Crystal & Space group & System & Method & Remark & Result \\
\hline
Co$_4$MoTi & F$\bar{4}$3m & - & DFT (PBEsol) & - & average volume per atom 11.7 Å3/atom \\
ZrHfGeSiO$_8$ & I$\bar{4}$ & under uniaxial strain of +2.25% in the [100] direction, other dimensions fixed & HSE06@PBE & - & theoretical smallest direct gap 6.081 eV \\
BiNaO$_2$ & P4mm & - & HSE06@PBE & - & theoretical smallest direct gap 2.571 eV \\
PVC$_2$ & P6$_3$mc & - & DFT (PBE) & doubtful: it includes the strain energy of another functional's geometry & ΔH$_f$ 0.29 eV per atom \\
Li$_3$As & P6$_3$/mmc & with the lattice vectors of Li$_3$Sb & DFT (PBE) & - & mean distance to the closest neighbouring atom 2.733 Å; average As-site bond length (11 nearest neighbors) 2.899 Å \\
ordered Ta$_{0.25}$Nb$_{0.75}$ & Fm$\bar{3}$m & - & DFT (PBEsol) & - & average volume per atom 17.5 Å3/atom \\
CoPtFeMn & P4mm & - & TPSS & - & theoretical E$_g$ 0.00 eV \\
ordered PbS$_{0.5}$Se$_{0.5}$ & P4/mmm & +1% [001] uniaxial strain & DFT (PBEsol) & without LO-TO splitting & highest Γ-point phonon frequency 96 cm^-1 \\
MnAgLiF$_4$ & P4$_1$22 & - & PBE+U & - & theoretical gap between occupied and unoccupied bands at the sampled k-points (may overestimate the band gap, reported as 0 below 0.1 eV) 1.98 eV \\
MnFe5Ni6 & P4/mmm & -1% biaxial strain in the (001) plane & MACE-MPA-0 (machine-learned potential) & - & strain energy per atom 1.727 meV per atom; mean in-plane stress (negative in compression) -2.474 GPa \\
wurtzite SiC & - & biaxially strained by +1.5% in the (0001) plane & Vashishta (force field) & - & lowest zone-centre optic mode frequency (negative when imaginary) 267.2 cm^-1 \\
ordered MoS$_{0.5}$Se$_{1.5}$ & - & ultrathin sheet & DFT (PBE) & - & theoretical smallest direct gap 1.474 eV \\
Cu$_3$BeO$_4$ & Cm & - & MACE-MPA-0 (machine-learned potential) & - & ΔH$_f$ -1.07 eV per atom \\
Al2PSb & R3m & -1.5% biaxial strain in the (10-10) plane, other dimensions held & DFT (PBEsol) & - & lowest zone-centre optic mode frequency (negative when imaginary) 62.45 cm^-1 \\
Pb$_6$Se$_5$Te & P$\bar{6}$m2 & - & revPBE & doubtful: it includes the strain energy of another functional's geometry & ΔH$_f$ -0.46 eV per atom \\
ZrHfS$_2$Se$_2$ & - & ultrathin sheet & WC & - & CBM depth below vacuum 5.46 eV \\